First-principles data

Task: estimate the GGA-PBEsol result for a neutral yttrium antisite on the platinum site (site 4 of 4) in CaY₃Pt₈ in P3m1 (36 atoms per supercell).
Answer: N(E) within ~0.4 eV of E_F 0.598 states/eV per atom

Q: What does PET-OMat-S+D3(BJ) (machine-learned potential) give for Hf₃SnS₈ in P2/m?
A: The mean atomic volume is 21.9 A^3/atom.

Q: What does GGA-PBEsol give for MnFe₃ in P4/mmm?
A: The a-axis lattice constant is 2.766 Å and the unit cell dimension c is 5.622 Å.

Q: What does HSE06 hybrid DFT give for the Sc₅ZrP₆ (010) surface in C2/m (5.6-Å-thick slab)?
A: The E_vac − E_F is 3.86 eV.

Task: estimate the HSE12s result for a zirconium dopant on a lanthanum site (8-fold site) in SrMg₄La₅ in P4/mmm (site fraction 1/20).
Answer: N(E) within ~0.4 eV of E_F 0.974 states/eV per atom

Task: estimate the PET-OMAD-S (machine-learned potential) result for Ti₂NbMoC₄ in R3̄m (remark: without LO-TO splitting).
Answer: highest-frequency Γ mode without LO–TO splitting 700 cm⁻¹

Task: estimate the GGA-PBEsol result for MgMnAu₂ in P4/mmm.
Answer: mean atomic volume 16.5 A^3/atom

Q: What does r2SCAN meta-GGA give for the rocksalt YSe (001) surface (11.4-Å-thick slab)?
A: The N(E) within ~0.2 eV of E_F is 0.457 states/eV per atom.

Q: What does vdW-DF3-opt1 give for an antimony dopant on a tellurium site (4-fold site) in Sc₂Te₃ in P1̄ (site fraction 1/18)?
A: The calculated energy gap between occupied and unoccupied states is 0.000 eV.

Q: What does GGA-PBEsol give for a neutral zirconium monovacancy in ScZrIrAg in F4̄3m (32 atoms per supercell)?
A: The N(E) within ~0.4 eV of E_F is 0.765 states/eV per atom.

Q: What does optB88-vdW give for the V₂ZnN (112̄0) surface in R3̄m (8.6-Å-thick slab)?
A: The E_vac − E_F is 3.62 eV.

Task: estimate the r2SCAN meta-GGA result for AlNb₂C in Cm.
Answer: compression modulus 185 GPa
Experiment gives AlNb2C (MAX 211) a bulk modulus of 208 GPa (anvil cell compression).